First-principles data

Task: estimate the HSE result for the fluorine-niobium pair (F_i–Nb_Zr) in monoclinic zirconia (charge -2, spin 1, about C1 symmetry, nucleus: Zr with 7 O at 2.08 to 2.25 Å, 3.51 Å from the atom with the most spin) (remark: hardly checked against measurements for such a metal; the isotropic part is numerically unsure by about 3 MHz; the isotropic part lacks core polarization).
Answer: zirconium-91 principal hyperfine coupling (smallest in magnitude) -2.96 MHz, intermediate-magnitude principal value of the ⁹¹Zr hyperfine tensor -3.45 MHz and largest-magnitude principal value of the ⁹¹Zr hyperfine tensor -4.07 MHz

Q: What does HSE give for the nitrogen-fluorine pair (N_O–F_O) in zircon-type ZrSiO4 (charge -1, spin 1/2, about Cs symmetry, nucleus: Zr with 7 O at 2.15 to 2.32 Å and 1 F at 2.26 Å, with the most spin) (remark: hardly checked against measurements for such a metal; this charge is never the stable one; much of the isotropic part may be the PAW potential's error; the isotropic part is numerically unsure by about 3 MHz; the orbital term is left out, and may be large; the isotropic part lacks core polarization)?
A: The zirconium-91 principal hyperfine coupling (smallest in magnitude) is 142 MHz, the intermediate-magnitude principal value of the ⁹¹Zr hyperfine tensor is 143 MHz and the largest-magnitude principal value of the ⁹¹Zr hyperfine tensor is 226 MHz.

Task: estimate the HSE result for the scandium-fluorine pair (Sc_Hf–F_O) in HZO [Pc] (polar orthorhombic phase, Hf and Zr in alternate (001) planes, charge -1, spin 1/2, on the O site with 2 Hf and 1 Zr at a mean 2.11 Å, about C1 symmetry, nucleus: Zr with 6 O at 2.08 to 2.27 Å and 1 F at 2.34 Å, with the most spin) (remark: hardly checked against measurements for such a metal; much of the isotropic part may be the PAW potential's error; the isotropic part is numerically unsure by about 3 MHz; the orbital term is left out, and may be large; the isotropic part lacks core polarization).
Answer: zirconium-91 principal hyperfine coupling (smallest in magnitude) 26.5 MHz, intermediate-magnitude principal value of the ⁹¹Zr hyperfine tensor 77.4 MHz and largest-magnitude principal value of the ⁹¹Zr hyperfine tensor 85.8 MHz

Task: estimate the HSE result for the zirconium-nitrogen pair (Zr_Hf–N_O) in hafnium oxide [Pca2_1] (charge 0, spin 1/2, on the O site with 3 Hf at a mean 2.10 Å, about C1 symmetry, nucleus: Zr with 6 O at 2.04 to 2.24 Å and 1 N at 2.19 Å, part of the defect, 2.19 Å from the atom with the most spin) (remark: the isotropic part is numerically unsure by about 3 MHz; the electron may be partly the host's own; the isotropic part lacks core polarization).
Answer: zirconium-91 principal hyperfine coupling (smallest in magnitude) 7.57 MHz, intermediate-magnitude principal value of the ⁹¹Zr hyperfine tensor 9.30 MHz and largest-magnitude principal value of the ⁹¹Zr hyperfine tensor 10.4 MHz

Q: What does HSE give for the vacancy-zirconium pair (v_Al–Zr_Al) in wurtzite aluminum nitride (charge 0, spin 1, about Cs symmetry, nucleus: Zr with 5 N at 1.95 to 2.57 Å, part of the defect, 4.27 Å from the atom with the most spin) (remark: the isotropic part is numerically unsure by about 3 MHz; the isotropic part lacks core polarization)?
A: The zirconium-91 principal hyperfine coupling (smallest in magnitude) is 0.18 MHz, the intermediate-magnitude principal value of the ⁹¹Zr hyperfine tensor is 0.75 MHz and the largest-magnitude principal value of the ⁹¹Zr hyperfine tensor is 1.07 MHz.